DFT results

formula & symmetry & case & theory & remark & ΔE_f [eV] \\
\hline
In5AlP4Sb2 & Pmm2, #25 & neutral Sb-on-In antisite defect (next to 3 P and 1 Sb), 24-site supercell, all Δμ = 0 relative to the elemental phases & DFT (r2SCAN) & - & 2.19 \\
TiSi & Cmmm, #65 & neutral Si vacancy, 32-atom cell, Ti-rich growth conditions & PET-MAD-S 1.6 (machine-learned potential) & - & 0.55 \\
Pt3Ag2 & R-3m, #166 & neutral Ag vacancy, 35-atom cell, Pt-rich growth conditions & r2SCAN+D3(BJ)+SOC & doubtful: it includes the strain energy of another functional's geometry & 1.16 \\
YPd6Ga4 & P-6m2, #187 & neutral Ga vacancy (9-fold site), 33-site supercell, all Δμ = 0 relative to the elemental phases & optB88-vdW & doubtful: it includes the strain energy of another functional's geometry & 1.61 \\
RuCuAl4 & I4/mmm, #139 & neutral Al vacancy, 24-site supercell, all Δμ = 0 relative to the elemental phases & r2SCAN+rVV10 & - & 1.36 \\
Fe3Co4Ga & P4/mmm, #123 & neutral Ga-on-Fe antisite defect (site 3 of 3), 32-site supercell, all Δμ = 0 relative to the elemental phases & DFT (r2SCAN) & - & 0.30 \\
FeCoPt2 & I4/mmm, #139 & neutral Fe vacancy, 32-site supercell, all Δμ = 0 relative to the elemental phases & PET-OMat-S (machine-learned potential) & - & 1.68 \\
ordered In0.875Al0.125N & P3m1, #156 & neutral In vacancy (site 3 of 7), 48-site supercell, all Δμ = 0 relative to the elemental phases & DFT (r2SCAN) & - & 6.48 \\
Zr2B & R3m, #160 & neutral Zr vacancy (site 2 of 4), 24-atom cell, Zr-rich growth conditions & r2SCAN-L & doubtful: it includes the strain energy of another functional's geometry & 3.77 \\
CoNi2AgAl4 & P4/mmm, #123 & neutral Ag vacancy, 32-site supercell, all Δμ = 0 relative to the elemental phases & DFT (r2SCAN) & - & -0.02 \\
Ba2GaNbO6 & P4/mmm, #123 & neutral Nb vacancy, 40-site supercell, all Δμ = 0 relative to the elemental phases & r2SCAN-L & doubtful: it includes the strain energy of another functional's geometry & 14.98 \\
CaRh2Ge2 & P4/nmm, #129 & neutral Ca vacancy, 30-site supercell, all Δμ = 0 relative to the elemental phases & hybrid DFT (HSE06) & doubtful: it includes the strain energy of another functional's geometry & 3.37 \\